DFT results

With DD-PBE0 on HSE06 geometries, we obtain for Au_i in 4H-SiC (P63mc, #186) (4H polytype, charge +2, spin 1/2, about Cs symmetry, nucleus: C with 3 Si at 1.82 to 1.83 Å and 1 Au at 2.04 Å, 3.63 Å from the atom with the most spin) an isotropic HFCC for ¹³C of 2.76 MHz, a dipolar part of the ¹³C hyperfine interaction, (A∥ − A_iso)/2 of 9.00 MHz and a ∫(ρ↑ − ρ↓) dV over the atom's Voronoi cell of 0.089 electrons.

With r²SCAN on HSE06 geometries, we obtain for the V_C-Ge_C associate in cubic diamond (C) (charge -1, spin 1/2, about C2h symmetry, nucleus: C with 3 C at 1.50 to 1.53 Å and 1 Ge at 2.02 Å, with the most spin, mean of 4 alike) (remark: in a test radical the isotropic part was over 25% off the all-electron value) an isotropic HFCC for ¹³C of 83.6 MHz and a dipolar part of the ¹³C hyperfine interaction, (A∥ − A_iso)/2 of 21.5 MHz.